Calculated properties

Crystal  Space group  Case  Functional  Remark  Result  experimental value
gaseous Si(iPr)Cl2  -  name: dichloro(isopropyl)silicon  ωB97X-D3(BJ)  -  Si–C interatomic distance (central atom to ligand) 1.883 Å; Si–Cl interatomic distance (central atom to ligand) 2.059 Å; C–Si–Cl valence angle 109 deg; θ(Cl–Si–Cl) 108 deg  -
Pca2_1 HfO<sub>2</sub> (110) slab in vacuum (8 cation layers)  -  polar c axis, 3 O replaced with F (2 F per O) on each face of a 36 Å² surface cell  one-shot HSE06 on r²SCAN+rVV10 orbitals and geometries  this method missed its lab check; it may have no barrier to the lower form; only metastable; the k-mesh can miss a band edge  IP (bulk VBM, average of both sides) 10.71 eV  -
decomposition of adsorbed cyclic CH(O)CHCHCHCH to adsorbed cyclopentadienyl and adsorbed atomic oxygen on the (111) surface of iridium  -  -  rev-vdW-DF2  not checked against measurements  reaction energy E<sub>rxn</sub>, non-interacting separate adsorbates -0.43 eV  -
orthorhombic PtSi  Pnma, #62  (102)-oriented surface, outer planes as cut: Si/Pt/Si2/Pt at depths of 0.0/0.1/0.4/0.7 Å, axes: 5.7 × 3.6 × 6.0 Å  r²SCAN+rVV10//rev-vdW-DF2  not checked against measurements  work function φ 4.9 eV  PtSi (Pnma): work function 5.4 eV (approximate mid-value of reported values)
amorphous Si3N4 with 4.3 NH2 and 4.3 NH per nm²  -  reaction N-H* + AlMe2(OiPr) → N-AlMe(OiPr)* + CH4 (AlMe2(OiPr) = isopropoxodimethylaluminium), 1.16 nm² cell  r²SCAN+rVV10  this method missed its lab check on barriers; its edge-sharing tetrahedra may be unusually reactive; one patch of a glass that a learned potential made; the slab has a lower form  energy barrier with respect to the adsorbed state 1.26 eV; transition-state energy relative to the separated reactants -0.72 eV  -
cubic diamond (C)  -  (V<sub>C</sub>–Al<sub>C</sub>) defect complex, lowest-energy structure taken separately for each charge  DFT-r2SCAN  -  (-1/-2) CTL above the VBM 2.44 eV; pressure derivative of the (-1/-2) level position above the valence-band maximum 1 meV/GPa; linear pressure coefficient of E<sub>CBM</sub> − ε(-1/-2) 4 meV/GPa  -
alpha-AlF<sub>3</sub> (01-12) slab with one surplus AlF<sub>3</sub> formula unit on the surface  -  ligand transfer F* + HBr → Br* + HF, which hands Br to the added Al atom (originally bonded to 5 F), in-plane supercell area: 1.92 nm2  transition-state theory on RPBE//r²SCAN+rVV10  r2SCAN+rVV10 missed its lab check on barriers; the barrier may be largely the molecule's release from another site  log10 of the pseudo-first-order rate constant in s⁻¹ per free site, from the gas at 1 Torr and 150 °C -8.1; log10 of the pseudo-first-order rate constant in s⁻¹ per free site, from the gas at 1 Torr and 250 °C -6.1; log10 of the pseudo-first-order rate constant in s⁻¹ per free site, from the gas at 1 Torr and 350 °C -4.7; log10(k/s⁻¹) from the adsorbed state at 150 °C 0.2; log10(k/s⁻¹) from the adsorbed state at 250 °C 2.7; log10(k/s⁻¹) from the adsorbed state at 350 °C 4.5  -
amorphous SiN:H network in which H makes up 20% of the atoms (Si<sub>44</sub>N<sub>62</sub>H<sub>26</sub> cell)  -  reaction Si-N + HF → Si-F + H-N of one molecule with one Si-N bond, bond selected as typical, Si–N distance 1.76 Å, first shell of 4 N for the attacked Si and 3 Si for the leaving N, Si–N–Si angles involving the bond 120°, 122°  PBE0-D3(BJ) on r²SCAN+rVV10 geometries  the glass is a bond-switching model; the attacked bond doesn't fully break  calculated Γ–Γ gap of the periodic cell in the product configuration 5.98 eV  -
6-monolayer-thick WS<sub>2</sub> film with AbA/BcB/CaC/AbA/BcB/CaC stacking order  -  site letters run upward through the stack, cations lowercase and anions uppercase  DFT (LDA)  not checked against measurements; the LDA lacks long-range dispersion  interlayer binding energy per interface 12.10 meV/Å^2  -
(100) surface of β-ZrF<sub>4</sub>  -  reaction Zr(THF)* + THF(g) → Zr(THF)2* at a top Zr atom (originally bonded to 6 F), in-plane supercell area: 1.54 nm2  HSE06-D3(BJ)//r²SCAN+rVV10  not checked against measurements  energy change on ligand uptake -0.81 eV  -
hydroxylated α-cristobalite SiO<sub>2</sub>(101) with 4.9 single silanols per nm²  -  reaction O-H* + MoOCl4 → O-MoCl4(OH)* (addition across a double bond), 1.63 nm² simulation cell  rev-vdW-DF2//r²SCAN+rVV10  not checked against measurements  adsorption energy prior to reaction, negative for binding -0.76 eV; reaction energy relative to the separated reactants -0.30 eV  -
gas-phase ion-pair formation e⁻ + AsHMe → AsMe⁺ + H⁻ + e⁻  -  -  B2GP-PLYP-D3(BJ)//ωB97X-D3(BJ)  not checked against measurements  thermochemical onset at 0 K 10.84 eV  -
InGaZnO<sub>4</sub> (amorphous, quench rate = 270 K/ps)  -  Zn atom (bonded to 5 O; 2.52 Å from the defect) at interstitial H (charge +1; as a hydroxyl; nearest metals Ga at 2.3 Å, Zn at 2.5 Å, Zn at 2.7 Å, In at 2.8 Å and In at 3.5 Å)  HSE06 on r²SCAN geometries  such values missed their lab check; a learned potential made the glass; includes a lasting rearrangement of the glass  ⁶⁷Zn quadrupolar coupling constant C_Q 24.0 MHz  -
H-covered Si0.75Ge0.25(001)-2×1, strained to the lattice of Si (−1.0%)  -  reaction Si3H8(g) + H* → SiH3* + Si2H6(g) (exchange with a surface group; the molecule's Si atom gives one of its own H atoms to the leaving group, and takes the surface's) at a surface Si atom, 2.36 nm² cell  transition-state theory on rev-vdW-DF2//r²SCAN+rVV10  not checked against measurements; one random arrangement of the alloy  log10(k/s⁻¹) from the adsorbed state at 800 °C 5.0; log10(k/s⁻¹) from the adsorbed state at 1000 °C 6.3  -
H-terminated Si(100)-(2×1) (one H per dimer atom)  -  band of the symmetric C-H stretch of CH3 bonded to O (2 modes per cell) at the reacting site after the step Si-H* + Si(nPr)(OMe)3 → Si-Si(nPr)(OMe)2* + MeOH, slab model with a cell area of 1.2 nm²  r²SCAN+rVV10  the product may have lower forms  intensity-weighted band centre (harmonic) 2968 cm^-1; anharmonic wavenumber estimated from a Morse potential 2833 cm^-1; vibrational wavenumber in the harmonic approximation with hydrogen exchanged for deuterium 2129 cm^-1  -
In single atom + V_Se(top) in free-standing 1H-MoSe<sub>2</sub> monolayer  -  -  r²SCAN+rVV10  not checked against measurements  energy barrier for penetration through the sheet from above, measured from the landing site 5.40 eV; out-of-plane diffusion barrier across the sheet from the bottom side, from the landing site 4.73 eV  -